DFT results

crystal; symmetry; system; theory; remark; calculated band gap [eV]
Rb₂InBiI₆; R3; pressurized to 2 GPa; HSE; -; 1.3
Fe₄CoNiB₄; C2/m; -; MGGAC; -; 0.0
SrGa; C2/m; -; r²SCAN; -; 0.0
Zn3Se2O; Cmc21; -; HSE; -; 2.1
InAlBSb3; Pmn21; -; optB88-vdW; doubtful: the gap is so narrow that the bands may be crossed or inverted; 0.0
Cs₃Au₂Cl₂Br₃; I4/mmm; -; DD-r²SCANH; -; 3.8
FrCs3Br4; Cmmm; -; TM; -; 4.1
SrAl₂C₂; P3̄m1; -; HSE; -; 1.1
WNbRuNi; Pmmm; -; HSE; -; 0.0
RhPt2Pd; P4/mmm; -; LDA; -; 0.0
MnIrCu₂; I4/mmm; -; HSE; -; 0.0
Mn₄Pd₃Ni; P4/mmm; -; AM05; -; 0.0